Simulation summary

Tl (P63/mmc) by GGA-PBE → lowest zone-centre optic mode frequency (negative when imaginary) 31.05 cm⁻¹